compound & symmetry & case & theory & result & observed \\
\hline
KTaB2O6 & R-3, no. 148 & - & r2SCAN meta-GGA & density 4.47 g cm⁻³; energy relative to competing phases 6 meV atom⁻¹; E_coh 6.56 eV per atom & - \\
Co2Fe2Mn & R-3m, no. 166 & - & r2SCAN meta-GGA & density 8.02 g cm⁻³; E_coh 4.55 eV per atom; Fermi-level density of states 0.32 per eV per atom & - \\
InPtY & P-62m, no. 189 & - & r2SCAN meta-GGA & density 10.18 g cm⁻³; energy relative to competing phases -73 meV atom⁻¹; E_coh 5.19 eV per atom; Fermi-level density of states 0.82 per eV per atom & - \\
InRh2Y2 & P4/mbm, no. 127 & - & r2SCAN meta-GGA & G 34 GPa; Young's modulus E 92 GPa & - \\
Ni4BaO8 & R-3m, no. 166 & element: Ni & PBEsol+U+V & mean Hubbard parameter U from linear-response calculations 9.55 eV; mean linear-response V (metal–ligand) 1.28 eV; d-orbital contribution to the valence band maximum from PBEsol+U+V 18 % & - \\
VMnMgTe3 & P-6m2, no. 187 & - & PBEsol+DMFT at 600 K, paramagnetic & highest DMFT-calculated instantaneous local moment along the quantization axis 4.79 μ_B; max. long-lived local moment m_z (DMFT, PM phase) 4.8 μ_B; paramagnetic DFT+DMFT gap 0.7 eV & - \\
Li2NbO2F & P63/mmc & - & GGA-PBEsol & cell volume per atom 9.0 Å^3/atom & - \\
Ni2Yb3Si2 & R-3m, no. 166 & - & r2SCAN meta-GGA & E_f -0.58 eV per atom & - \\
Pd3Bi & P63/mmc & - & r2SCAN meta-GGA & E_f -0.22 eV per atom & - \\
CoO3H3 & R3c, no. 161 & - & r2SCAN+U+rVV10 & density 4.06 g cm⁻³; energy relative to competing phases 33 meV atom⁻¹ & CoO3H3 (phase not stated): density = 4.46 g/cm³ \\
Mn2Cu3O5F & Cm, no. 8 & - & r2SCAN+rVV10 & magnetic moment 0.55 μB/atom & - \\
RaP2F12 & P-3m1, no. 164 & - & r2SCAN+rVV10 & E_f -3.16 eV per atom & - \\
Ni4CaGe3 & P4/mmm, no. 123 & - & r2SCAN meta-GGA & density 6.81 g cm⁻³; energy relative to competing phases 56 meV atom⁻¹; E_coh 4.43 eV per atom; Fermi-level density of states 0.61 per eV per atom & - \\
IrScF6 & R-3, no. 148 & - & evGW0 & calculated energy gap 6.02 eV & - \\
ordered Hg0.8Cd0.2 & P213, no. 198 & - & r2SCAN meta-GGA & E_f 0.03 eV per atom & - \\
potassium hexachloropalladate(IV) & Fm-3m, no. 225 & - & GGA-PBE & E_f -1.20 eV per atom & formation enthalpy = -1187 kJ/mol (single crystal, 298 K) \\